DFT results

HCOO adsorbed on Ru(0001) by rev-vdW-DF2 => net Bader charge on the adsorbate -0.59 e, work function change on adsorption (one adsorbate per 1.02 nm²) -0.34 eV, highest harmonic wavenumber of the adsorbate 2962 cm-1